Computed values

Within hybrid DFT (HSE06), Cs4STe (No. 166) is found to have a volume of 52.5 Å³ per atom.
AlRh2NiC (No. 123) was studied in DFT (PBEsol), where its volume equals 11.9 Å³ per atom.